HSEsol gives MgCd<sub>5</sub>Si<sub>6</sub>P<sub>12</sub> [P1, No. 1] a calculated band gap with SOC of 2.29 eV, a calculated density of 3.75 g/cm³ and a signed distance to the hull of all other phases (positive above) of 2 meV/atom.

DFT-r2SCAN gives MnGeO<sub>4</sub> [P2/c, No. 13] a fraction of the positive contribution to thermal expansion canceled by modes with negative Grüneisen parameters at 300 K (r2SCAN) of 0.00 % and a mean linear thermal expansion coefficient at 300 K within the full quasi-harmonic approximation (r2SCAN) of 5.6 ppm/K.

DFT-r2SCAN gives silver bismuth sulfide [R-3m, No. 166] a net magnetization of 0.00 μ_B/atom.

DFT-r2SCAN gives Ba<sub>6</sub>V<sub>4</sub>SeS<sub>15</sub> [Cc, No. 9] a maximum directional lattice thermal conductivity at 300 K from the Boltzmann transport equation with r2SCAN of 0.33 W/(m·K).